Within r²SCAN, YHf4Ta4N10 (P2/m) is found to have a heat of formation of -1.55 eV atom⁻¹.